When an In atom (with a share of the trapped electrons; neighbours O at 2.15, 2.26, 2.30, 2.37 and 2.62 Å; nearest metal In at 2.90 Å; 2.84 Å from the defect) at interstitial H (charge -1; as a hydroxyl; nearest metals Zn at 2.6 Å, Zn at 2.7 Å, Ga at 2.7 Å, In at 2.8 Å and Ga at 2.9 Å) in a-In–Ga–Zn–O with cation ratio In:Ga:Zn = 1:3:2 is calculated with HSE06 ΔSCF on r2SCAN geometries (remark: not checked against measurements; a learned potential made the glass; metals trap two of the electrons, and in HSE06 such forms are almost never as stable as charge +1; without the cell's charged background, about 0.2 eV higher per unit of positive charge), the In 3d chemical shift in binding energy, referenced to the average of all In sites in the defect-free film is 0.06 eV.

We ran PBEsol on r2SCAN+rVV10 geometries on Ce substituting for Hf at the 180° domain wall on (010) in ferroelectric orthorhombic (Pca2_1) Hf0.5Zr0.5O2 (no reversal of the tetragonal pattern, no shift between polar layers, [001]-ordered alternating cation planes, defect charge 0 e, site (0, 0, 0) in the nonpolar parent cell, areal defect density on the wall 1/(53 Å²)) (remark: not checked against measurements) and found that its absolute domain-to-domain energy difference of the defect is 0.000 eV.

When the reaction CH3CH2CH2CH2* → CH3CH2CH2CH* + H* on Si-terminated TiSi(210) (axes b < c < a) is calculated with rev-vdW-DF2 (remark: the barrier may be too low, as DFT didn't follow the whole path), the C–H distance in the transition state, breaking bond is 1.61 Å, the ν_imag of the transition state (magnitude, slab frozen) is 614 cm⁻¹, the net Bader charge on the adsorbate in the activated complex is -1.28 e and the zero-point energy correction to the forward activation energy is -0.14 eV.

When the band of the antisymmetric deformation of CH3 bonded to Al (4 modes per cell) at the reacting site after the step Hf-O-H* + AlMe3 → Hf-O-AlMe2* + CH4 (earlier: HfCl4 binds at O-H and loses Cl as HCl, then H2O replaces the grafted group's Cl with OH, releasing HCl (three times)) on alpha-cristobalite SiO2 (101) surface carrying 4.9 × 10¹⁴ single silanols/cm² (1.6 nm² supercell) is calculated with r2SCAN+rVV10 (remark: such values missed their lab check in r2SCAN+rVV10; the product may have lower forms), the harmonic frequency ω of the band's lowest-frequency mode is 1434 cm⁻¹ and the highest harmonic normal-mode frequency within the band is 1446 cm⁻¹.

When Pt ad-cluster of 2 atoms on Rh(111) (lowest-energy structure found, unreacted with the surface) is calculated with GGA-PBEsol (remark: the same calculation in r2SCAN+rVV10 missed its lab check; the program warned about an electronic state), the per-atom atomization energy of the supported cluster, to free atoms and the bare surface is 5.46 eV.

We ran r2SCAN ΔSCF on the O atom (of those within 4 Å) whose 1s level changes most at an O vacancy (charge +2) in amorphous In-Zn oxide (In:Zn = 1:1) (remark: not checked against measurements; a learned potential made the glass; without the cell's charged background, about 0.2 eV higher per unit of positive charge; some sites aren't minima in HSE06; some sites include a lasting rearrangement of the glass) and found that its average O 1s BE shift for the 6 sites with 1 In and 3 Zn nearest neighbors (vs. the O mean in the defect-free film) is 0.61 eV.

We ran LAK on r2SCAN geometries on an O atom (bonded to 2 In and 2 Zn; 2.58 Å from the defect) at an O vacancy with one H 2.6 Å away (charge -1; as H on metal; the missing O was bonded to 1 In, 1 Ga and 2 Zn; the metals nearest to the vacant site are Ga at 1.6 Å, In at 1.7 Å, Zn at 2.2 Å, Zn at 2.3 Å and Zn at 3.6 Å) in amorphous In-Ga-Zn oxide (In:Ga:Zn = 2:1:1) (remark: such values missed their lab check; a learned potential made the glass; metals trap two of the electrons, and in HSE06 such forms are almost never as stable as charge +1) and found that its C_Q (e²qQ/h) of ¹⁷O is -2.22 MHz.

When Bi diffusion via vacancies in titanium mononitride [Fm-3m, no. 225] (substituting for N, as a complex with a vacant N site) is calculated with RPBE on r2SCAN geometries (remark: not checked against measurements; activation energies built on it missed their lab check), the migration barrier in all three dimensions is 2.61 eV and the E_saddle,max (solute hops) − E_min (solute–vacancy pair) is 1.85 eV.